Calculated properties

[PBEsol] ordered InAl0.5Ga0.5Te3 [P1, #1] (remark: doubtful): static dielectric constant κ = 15.4
[PBEsol] TiMoCo2 [Cmmm, #65]: lowest zone-center optical phonon frequency (negative if imaginary) = 76.71 cm^-1
[RS-DDH] InBrI2 [Cm]: calculated lowest direct bandgap = 3.696 eV
[PBEsol] Sc2SiSe [R-3m, #166]: in-plane ρλ product = 25.14 10⁻¹⁶ Ω m², out-of-plane (c-axis) ρλ product = 42.21 10⁻¹⁶ Ω m²
[PET-OMat-S (machine-learned potential)] CuGeP2 [I-42d], +2% biaxial strain in the (001) plane, other dimensions held: strain energy = 8.097 meV atom⁻¹, mean in-plane stress (negative in compression) = 3.260 GPa
[PET-OMat-S (machine-learned potential)] HfAuCuIn [F-43m] (remark: without LO-TO splitting): highest phonon wavenumber at q = 0 (without LO–TO splitting) = 135 cm^-1
[GLLB-SC] H5NBr2 [Imm2, #44]: me* = 0.43 m_0
[LDA] KHClI [Pm, #6], P = 2 GPa: mean atomic volume = 24.7 A^3/atom